Calculated properties

Q: What does r²SCAN+rVV10 give for a freestanding (111)-oriented ZrO<sub>2</sub> thin film 4 cation layers thick, cut from the ferroelectric orthorhombic Pca2_1 phase (polarization along c, 1 F⁻ adsorbed on the positive surface and 1 O replaced by F on the negative surface per 46 Å² cell) (remark: not checked against measurements)?
A: The mean cation Bader charge in cation layer 1 (counted from the polarization's positive face) is 2.67 e, the mean cation Bader charge in cation layer 2 (counted from the polarization's positive face) is 2.68 e, the mean cation Bader charge in cation layer 3 (counted from the polarization's positive face) is 2.69 e and the mean cation Bader charge in cation layer 4 (counted from the polarization's positive face) is 2.67 e.